According to rev-vdW-DF2, the reaction Ru(OH)* → Ru* + OH* on Ru(10-11) (remark: this method missed its lab check) has an activation barrier from the adsorbed reactant of 0.77 eV. At the RPBE//rev-vdW-DF2 level, the bond scission of adsorbed CH3C(CH)OH that gives CH2C(CH)OH* and H* on rhodium (111) shows an activation barrier from the adsorbed reactant of 0.62 eV. At the rev-vdW-DF2 level, the bond scission of adsorbed CH3F that gives CH3* and F* on iridium (211) (remark: this method missed its lab check) shows an activation barrier from the adsorbed reactant of 1.12 eV and an energy of the transition state relative to the gas-phase reactant of 0.79 eV. At the optB88-vdW//rev-vdW-DF2 level, Al(C2H5)3F(ads) → Al(C2H5)2F(ads) + C2H5(ads) on Al3Ta(110) with Al termination (remark: the same calculation in rev-vdW-DF2 missed its lab check) shows an activation barrier from the adsorbed reactant of 0.54 eV. According to rev-vdW-DF2, the reaction Al(iPr-amd)Cl* → Al(iPr-amd)* + Cl* on Al/Ni-terminated NiAl(110) (iPr-amd: N,N'-diisopropylacetamidinate) (remark: this method missed its lab check) has an activation barrier from the adsorbed reactant of 0.40 eV. According to rev-vdW-DF2, breakdown of CCCC already adsorbed on molybdenum (110) into CCC* and adsorbed C (remark: this method missed its lab check) has an activation barrier from the adsorbed reactant of 1.38 eV. At the r2SCAN+rVV10//rev-vdW-DF2 level, the elementary step CCCCC(ads) → CCCC(ads) + C(ads) on tetragonal WSi2(112) with Si termination (remark: the same calculation in rev-vdW-DF2 missed its lab check; the surface itself rearranges; the saddle has no imaginary mode on a rigid slab) shows an activation barrier from the adsorbed reactant of 1.95 eV. At the RPBE//rev-vdW-DF2 level, the reaction CH3NH* → CH2NH* + H* on Al/Rh-terminated RhAl(110) shows an activation barrier from the adsorbed reactant of 0.93 eV. At the optB88-vdW//rev-vdW-DF2 level, the reaction CH3C(CH2)CH3* → CH3C(CH2)CH2* + H* on N/Ti-terminated TiN(100) (remark: the same calculation in rev-vdW-DF2 missed its lab check) shows an activation barrier from the adsorbed reactant of 1.22 eV and an energy of the transition state relative to the gas-phase reactant of 0.46 eV. At the optB88-vdW//rev-vdW-DF2 level, surface decomposition of CH3Cl* to CH3* + Cl* on the Al termination of RuAl(100) (remark: the same calculation in rev-vdW-DF2 missed its lab check) shows an activation barrier from the adsorbed reactant of 0.26 eV and an energy of the transition state relative to the gas-phase reactant of -0.15 eV. According to optB88-vdW//rev-vdW-DF2, *Ta(NH3)F3 → *Ta(NH2)(HF)F2 on ε-TaN(10-11) (N-terminated) (remark: the same calculation in rev-vdW-DF2 missed its lab check; the saddle has no imaginary mode on a rigid slab; a lower path, on which other bonds change too, may exist) has an activation barrier from the adsorbed reactant of 2.00 eV. At the r2SCAN+rVV10//rev-vdW-DF2 level, bond cleavage in MoO2Cl2* yielding MoO2Cl* and Cl* on the Mo/N-terminated (001) facet of β-phase Mo2N (remark: the same calculation in rev-vdW-DF2 missed its lab check; it probably has a faster way to split; the top lies below the separated reactants or products) shows an activation barrier from the adsorbed reactant of 0.37 eV and an energy of the transition state relative to the gas-phase reactant of -5.67 eV. According to rev-vdW-DF2, the reaction Ir(EtCp)(cod)* → Ir(cod)* + (EtCp)* on Si-terminated IrSi(011) (axes b < a < c) (cod: 1,5-cyclooctadiene) (remark: this method missed its lab check; the barrier may be far too high, as the path may not begin at the reactant's lowest pose; DFT didn't follow the whole path) has an activation barrier from the adsorbed reactant of 1.09 eV and an energy of the transition state relative to the gas-phase reactant of -0.29 eV. According to optB88-vdW//rev-vdW-DF2, the reaction Al(CH3)2Cl* → Al(CH3)Cl* + CH3* on Al/Ir-terminated IrAl(110) (remark: the same calculation in rev-vdW-DF2 missed its lab check; only an estimate, as no saddle converged) has an activation barrier from the adsorbed reactant of 0.11 eV and an energy of the transition state relative to the gas-phase reactant of -1.75 eV. At the optB88-vdW//rev-vdW-DF2 level, the bond scission of adsorbed CH3CH that gives CH2CH* and H* on nickel (111) (remark: the same calculation in rev-vdW-DF2 missed its lab check) shows an activation barrier from the adsorbed reactant of 0.62 eV. At the rev-vdW-DF2 level, dissociation of adsorbed CH2N into adsorbed HCN and an adsorbed H atom on Al-terminated γ-TiAl(110) (remark: this method missed its lab check) shows an activation barrier from the adsorbed reactant of 0.61 eV. At the r2SCAN+rVV10//rev-vdW-DF2 level, the bond scission of adsorbed NHN that gives N2* and H* on copper (111) (remark: the same calculation in rev-vdW-DF2 missed its lab check; the saddle is mainly another motion than the bond's breaking) shows an activation barrier from the adsorbed reactant of 0.45 eV. At the rev-vdW-DF2 level, I elimination from adsorbed cyclo[CH(SiI2)CHCHCHCH] to adsorbed cyclo[CH(SiI)CHCHCHCH] plus adsorbed I on the Si-terminated NbSi2(10-12) surface (remark: this method missed its lab check; a bond is so stretched that an adsorbate may be little more than its pieces) shows an activation barrier from the adsorbed reactant of 0.19 eV. According to r2SCAN+rVV10//rev-vdW-DF2, the surface reaction SiClI3(a) → SiClI2(a) + I(a) on the Si termination of TiSi(210) (unit cell axes b < c < a) (remark: the same calculation in rev-vdW-DF2 missed its lab check; an adsorbate has partly split; it probably has a faster way to split) has an activation barrier from the adsorbed reactant of 0.15 eV. According to RPBE//rev-vdW-DF2, the reaction CO* → C* + O* on Si-terminated NiSi2(111) has an activation barrier from the adsorbed reactant of 1.74 eV and an energy of the transition state relative to the gas-phase reactant of 1.77 eV. According to optB88-vdW//rev-vdW-DF2, the reaction cyclo[CH(SiCl)CHCHCHCH]* → (Cp)* + SiCl* on Si-terminated CoSi2(111) (remark: the same calculation in rev-vdW-DF2 missed its lab check) has an activation barrier from the adsorbed reactant of 1.00 eV. According to rev-vdW-DF2, the bond scission of adsorbed CH2C(CH2)O that gives CH2C(CH)O* and H* on platinum (111) (remark: this method missed its lab check) has an activation barrier from the adsorbed reactant of 0.97 eV. At the optB88-vdW//rev-vdW-DF2 level, the dissociation step *CH3CCHC → *CH3C + *CHC on the (111) facet of NiSi terminated by both Ni and Si (remark: the same calculation in rev-vdW-DF2 missed its lab check) shows an activation barrier from the adsorbed reactant of 1.99 eV. According to RPBE//rev-vdW-DF2, the reaction CH3CH* → CH3C* + H* on Si-terminated Mo3Si(110) has an activation barrier from the adsorbed reactant of 0.48 eV.